Computed values

## HF adsorbed on α-quartz SiO2(10-10) with 7.6 vicinal silanols per nm², coverage 0.76 per nm², intact
RPBE-D3//r²SCAN+rVV10 results
remark: the same calculation in r2SCAN+rVV10 missed its lab check
E_ads (negative for stable adsorption): -0.48 eV

## 4H-carborundum (P6_3mc), platinum in an interstitial position, net spin 1 μB at charge -1 and 0 μB at charge -2
HSE06 + one-dimensional multiphonon theory results
remark: such values missed their lab check badly, and real capture can be far faster
direct multiphonon-emission cross section for conduction-band electron capture at room temperature, q = -1: 1.5e-17 cm²
direct multiphonon-emission cross section for conduction-band electron capture at 150 K, q = -1: 2.3e-18 cm²
direct multiphonon-emission cross section for conduction-band electron capture at 450 K, q = -1: 3.5e-17 cm²
direct multiphonon rate coefficient for electron capture at room temperature into the defect with initial charge q = -1: 2.9e-10 cm³/s
thermal activation energy of σn near 300 K, electron capture at q = -1: 0.06 eV

## reaction chain-C6* → 2 CCC* on Al-terminated θ-CuAl2(001), chain-C6: a chain of bare carbon atoms
harmonic transition-state theory on rev-vdW-DF2 results
remark: this method missed its lab check on barriers; a much lower path may exist
decadic logarithm of the forward rate coefficient in s⁻¹ at 200 °C: -4.5
decadic logarithm of the forward rate coefficient in s⁻¹ at 300 °C: -1.6
decadic logarithm of the forward rate coefficient in s⁻¹ at 400 °C: 0.5

## third TS of aqueous Si–N bond scission by H3PO4 in Si(NH2)F2-NHSiH3 (a molecular model of silicon nitride), 3 further explicit waters, etchant at 1 mol/L, associative path; at this point: H transfer
ωB97M-V/SMD//B3LYP-D4 results
WBI of the Si–N bond to the leaving group: 0.60
IAO net charge q(Si) of the central atom: 1.86 e
net atomic charge of the leaving N from IAO population analysis: -1.10 e

## gas-phase reaction CH2C(NH2)NH2 → CH2CNH2 + NH2
CCSD(T)//PBE0-D3(BJ) results
remark: not checked against measurements
ΔH_298K of reaction: 421.1 kJ mol⁻¹

## monolayer MoS2 supported by a polar CuInP2S6 monolayer, 2×2 on 1×1 cells, the polar layer strained to fit, the polar layer's dipole away from MoS2, which lies on its side without the Cu
rev-vdW-DF2 with spin-orbit coupling results
remark: not checked against measurements
valence-band offset ΔEv (MoS2 minus polar layer): 0.493 eV
MoS2 VB edge position relative to E_vac below the polar layer: -5.634 eV
conduction band offset ΔEc (MoS2 minus polar layer): 0.893 eV
conduction-band minimum (CBM) energy of MoS2, with the vacuum level below the polar layer set to zero: -3.954 eV

## cleavage of the TaF3–Cl bond in gas-phase TaF3Cl
CCSD(T)//ωB97X-D3(BJ) results
remark: not checked against measurements
dissociation energy at 0 K: 4.01 eV

## methyl-terminated OSG (SiCOH) with Me/Si ≈ 0.67 (Si27C18O45H54 cell), reaction Si-CH3 + HF → Si-F + CH4 of one molecule with one Si-CH3 bond, at the bond with the lowest transition state found
r²SCAN on r²SCAN+rVV10 geometries results
remark: barely checked against measurements; the glass is a bond-switching model; probably about 0.2 eV too low, to judge by coupled cluster on molecules
activation energy relative to the molecule's lowest-energy state next to the bond: 1.73 eV

## NH2/NH-terminated β-Si3N4(0001) (6.0 NH2 nm⁻², 6.0 NH nm⁻²), reaction N-H* + Sn(NMe2)4 → N-Sn(NMe2)3* + HNMe2 (first ligand exchange), 1.50 nm² cell
r²SCAN+rVV10 results
remark: not checked against measurements; includes a rearrangement after desorption
E_des of the gaseous product: -0.27 eV

## pristine am-Al2O3 surface, surface Al atom (bonded to 3 O, and to Cl of the adsorbate; 0.1 Å below the adsorbate-free surface's top heavy atom) beside reacted HCl (split into Cl (on Al) and H (on O)), coverage 0.90 per nm²
HSE06 ΔSCF on r²SCAN+rVV10 geometries results
remark: its lab check passed, but had no case like this; one small patch, and a learned potential made the glass; its calibration, in a metal, may not carry over; other products may be lower
BE(Al 2p3/2) relative to E_vac of the surface prior to adsorption (single-line experimental calibration): 79.90 eV

## Si(100)-(2×1), with one Cl on each dimer atom, C atom (in C4H10AlO; bonded to H, O and 2 C) of reacted AlMe2(OiPr) (split into C4H10AlClO (with Cl from the slab, with no bond to the surface) and CH3 (on Si)), coverage 0.85 per nm²
HSE06 ΔSCF on r²SCAN+rVV10 geometries results
remark: not checked against measurements; other products may be lower
C 1s binding energy shift relative to C bonded to H, O and 2 C in gas-phase AlMe2(OiPr): -0.73 eV

## pristine (010) facet of Pnma NiSi (smallest lattice constant b), surface Ni atom (bonded to 4 Si, and to C and Al of the adsorbate; 0.2 Å above the adsorbate-free surface's top heavy atom) beside reacted AlEt3 (split into C4H10Al (on Ni) and C2H5 (on Si)), coverage 0.89 per nm²
PBEsol ΔSCF on r²SCAN+rVV10 geometries results
remark: its lab check passed, but had no case like this; the thin slab distorts; the surface is metastable, as it has a lower form; its calibration, in a metal, may not carry over; other products may be lower
Ni 2p3/2 binding energy (referenced to the Fermi level, calibrated to one measured line): 853.16 eV

## β-ZrF4(-111) surface, reaction ZrCl3* + F* + SiCl4(g) → ZrCl4* + SiFCl3(g) at a top Zr atom (originally bonded to 6 F), 1.80 nm² cell
rev-vdW-DF2//r²SCAN+rVV10 results
remark: not checked against measurements; a state may be metastable
reaction energy of the ligand's uptake: 0.34 eV

## TiO2:Si (rutile, 1 Si_Ti in 8 f.u.), (110) film clamped to the lattice of SnO2, space group P1, the ideal rutile cell's axes a ≤ b
LDA results
remark: the same calculation in PBEsol on the r2SCAN+rVV10 structure missed its lab check; for one orientation of the dopants
clamped-ion permittivity ε∞,a: 6.01
high-frequency relative permittivity ε∞ in the b direction: 5.93
optical dielectric constant along the c axis: 6.44

## single Cr atom on freestanding pristine monolayer PtSe2 in the 1T phase, at the transition state for passing through
r²SCAN+rVV10 results
d⊥ from the sheet mid-plane: 0.01 Å
QTAIM charge of Cr: 1.16 e
Hirshfeld spin population of Cr, N↑ − N↓: 2.87 Bohr magnetons
total magnetization: 2 Bohr magnetons
minimum Cr–Se separation: 2.34 Å
minimum Cr–Pt separation: 2.50 Å

## gaseous RuOF4, name: tetrafluorooxoruthenium
ωB97M-V without VV10//ωB97X-D3(BJ) results
remark: not checked against measurements
static electronic polarizability (αxx + αyy + αzz)/3: 6.73 Å³